compound & symmetry & theory & heat of formation [eV atom⁻¹] \\
\hline
orthorhombic Bi2OSF2 & Pmc21, no. 26 & SevenNet-0+D3(BJ) (machine-learned potential) & -1.58 \\